formula; symmetry; case; method; remark; highest zone-center phonon [cm-1]
HfPd2Ag intermetallic; I4/mmm; with the lattice vectors of HfPd2Cu; PET-OMat-S (machine-learned potential); without LO-TO splitting; 206
Mg6GeO8; Fm-3m; -; PET-OMat-S (machine-learned potential); without LO-TO splitting; 581
Hf2ZrGa3Al6; Fmmm; +1.6% biaxial strain in the (001) plane; HSE06 hybrid DFT; without LO-TO splitting; 312
AgY2AsTe2; I-4m2; -; PET-MAD-S 1.6 (machine-learned potential); without LO-TO splitting; 200
Al3N2P; P3m1; -; BEEF-vdW; without LO-TO splitting; 703
PbCdSnS3 (lead cadmium tin sulfide); P3m1; -; HISS; without LO-TO splitting; 260
Cu2In4SbPTe4; C222; -; BEEF-vdW; without LO-TO splitting; 272
Cd3Zn3S2Se4; P3m1; uniaxially strained by +1.6% along [1-100], zero transverse strain; PET-OMat-S (machine-learned potential); without LO-TO splitting; 295